| Compound | Space group | Functional | Calculated Eg (with SOC) [eV] |
|---|---|---|---|
| AuSnTe | P3m1 | r2SCAN+rVV10 | 0.00 |
| SrCaSnN | Cmcm | DFT-HSE06 | 0.00 |
| Y₂Co₃Sn₅ | Cmc2₁ | DFT-r2SCAN | 0.00 |
| Ba₄GaSb | Pnma | DFT-r2SCAN | 0.00 |